Calculated properties

vdW-DF-cx gives W3MoS8 [Imm2] (+2% uniaxial strain along [100], other dimensions held) (remark: doubtful) an electron band mass of 0.56 m_0.
DFT (LDA) predicts that MgBeO2 [P3m1] has an electron band mass of 0.43 m_0.
DFT-r2SCAN gives Rb2NaYF6 [Fm-3m] (on the lattice of Cs2NaYF6) an electron band mass of 0.52 m_0.
GLLB-SC predicts that a two-dimensional crystal of MgP₂SnS₆ has an electron band mass of 0.66 m_0.
DFT-PBEsol gives Sc₂GeSiO₇ [Cm] an electron band mass of 2.20 m_0.
r2SCAN+D3(BJ) gives AuSe2NbO7 [Cmcm] an electron band mass of 0.67 m_0.
DFT-PBEsol gives Al₂SbBi [Pm] (ordered Pm structure with 44% unlike-atom pairs) an electron band mass of 0.03 m_0.
DFT-PBEsol predicts that WMoSeTe₂S [P3m1] (+1% biaxial strain parallel to (0001)) has an electron band mass of 0.86 m_0.
DFT-PBE gives ZrGeSi₂O₈ [Imm2] an electron band mass of 0.35 m_0.
DFT-PBEsol gives KAuS [Cmcm] (-0.8% uniaxial strain along [001]) an electron band mass of 0.43 m_0.
optB88-vdW gives MgCd₃SSe₃ [R3m] an electron band mass of 0.10 m_0.
LDA+U predicts that Sr2MgWO6 [I4/m] has an electron band mass of 1.11 m_0.